Simulation summary

[optB88-vdW//rev-vdW-DF2] surface reaction Al(CH2CHCH2)(CH3)_ads → Al(CH2CHCH2)_ads + CH3_ads on Ni2Al3(10-11), Al termination (remark: this method puts whole depositions too far uphill): surface reaction energy ΔE, each adsorbate in its own cell = -0.23 eV
[rev-vdW-DF2] α-cristobalite SiO2(101) with 4.9 single silanols per nm², band of the skeletal bend at CH bonded to two C and Ru (mixed with the antisymmetric Ru-C stretch of CH bonded to two C and Ru; the lower in wavenumber of 2 such; 2 modes per cell) at the reacting site before the step O-Ru(C5H5)* + H2O + H2O → O-Ru(OH)* + CpH + H2O (earlier: RuCp2 binds at O-H and loses Cp as CpH), 1.6 nm² cell (remark: such values missed their lab check in r2SCAN+rVV10): intensity-weighted mean harmonic frequency = 561 cm-1
[PW6B95-D3(BJ)//ωB97X-D3(BJ)] gas-phase ligand exchange Mo(allyl)Cp(CO)2 + GeH4 = MoHCp(CO)2 + GeH3CH2CHCH2 (remark: not checked against measurements): singlet TS enthalpy at 298 K with respect to the isolated reactants (step 1 of 2) = 147.2 kJ/mol
[r2SCAN+rVV10] (001)-oriented ferroelectric PbZr0.5Ti0.5O3 film (P4mm) sandwiched between short-circuited nickel-terminated NiAl(001) electrodes, 17 cation planes thick, ending in (Zr,Ti)O2, ordered alloy, CsCl-type NiAl strained to fit the film, abrupt single-domain model, at the interface that the polarization points away from (remark: not checked against measurements): interfacial O–Ni contact density (O in the film, Ni in the electrode) = 12.6 per nm², minimum distance between O in the film and Ni in the electrode = 1.88 Å, mean contact distance d(O_film–Ni_electrode) = 1.88 Å, interfacial Zr–Ni contact density (Zr in the film, Ni in the electrode) = 12.6 per nm², minimum distance between Zr in the film and Ni in the electrode = 2.95 Å, mean contact distance d(Zr_film–Ni_electrode) = 2.95 Å
[r2SCAN meta-GGA] cubic boron arsenide (F-43m, no. 216), fully relaxed (110)[001] shear deformation: relative change in shear-plane spacing at 21% shear strain = 2.3 %, relative change in shear-plane spacing at 23.6% shear strain = 3.6 %, relative change in shear-plane spacing at 24.5% shear strain = 4.1 %, relative change in shear-plane spacing at 26.2% shear strain = 5.4 %, relative change in shear-plane spacing at 28% shear strain = 16.7 %
[rev-vdW-DF2//r2SCAN+rVV10] bare m-HfO2(001) with adsorbed N2O, associative (non-dissociative) adsorption at 0.95 nm⁻² (remark: the surface is metastable, as it has a lower form): adsorption energy, negative when adsorption is favourable = -0.47 eV
[BEEF-vdW on rev-vdW-DF2 geometries] clean rhodium (111) surface, ordered monolayer of the alcohol C12H26O (R-OH → RO* + ½ H2, R = dodecyl) (remark: not checked against measurements; a small difference, which magnifies errors): ΔE_rxn per additional molecule for a coverage change from 4.02 to 4.60 nm⁻² (exothermic if negative) = -0.2 eV, ΔE_rxn per additional molecule for a coverage change from 4.60 to 5.36 nm⁻² (exothermic if negative) = -1.2 eV
[RPBE//r2SCAN+rVV10] fluorinated m-HfO2(-111) with 18.3 F/nm², reaction Hf* + 4 F* + 3 Si(CH3)3(OCH3)(g) → Hf vacancy + HfF(OCH3)3(g) + 3 SiF(CH3)3(g) at a top Hf atom (originally bonded to 6 F; already out on the surface, 6.3 Å from its lattice site), rebuilt surface, 1.31 nm² simulation cell (remark: r2SCAN+rVV10 missed its lab check on which materials etch; the surface has many rebuilt forms, and lower ones may exist; the surface is metastable, as it has a lower form): net reaction energy per atom removed = 0.53 eV